Computed values

| formula | symmetry | case | functional | remark | e²qQ/h (⁹¹Zr) [MHz] |
|---|---|---|---|---|---|
| monoclinic zirconium(IV) oxide | P21/c, monoclinic | H_{i}-C_{O} complex, charge 0, spin 1/2, on the O site with 3 Zr at a mean 2.09 Å, about C1 symmetry, nucleus: Zr with 6 O at 2.10 to 2.24 Å, 1 C at 2.21 Å and 1 H at 2.25 Å, 2.21 Å from the atom with the most spin | r2SCAN on HSE06 geometries | this charge is never the stable one; the sign means little, as η is near 1 | 18.4 |